Computed values

- bare, unpassivated (-111) surface of the monoclinic polymorph of ZrO2, surface Zr atom (bonded to 6 O, and to Cl of the adsorbate; 1.3 Å below the adsorbate-free surface's top heavy atom; one of 4 alike) beside reacted SiCl4 (split into Cl3Si (on O and Zr) and Cl (on Zr)), adsorbed at a surface density of 0.75 × 10¹⁴ per cm²: r2SCAN+rVV10 (remark: other products may be lower) smallest bond length d(Zr–O) 2.06 Å, longest Zr-O bond distance 2.22 Å, distance from surface Zr to the bonded Cl atom of the adsorbate 2.62 Å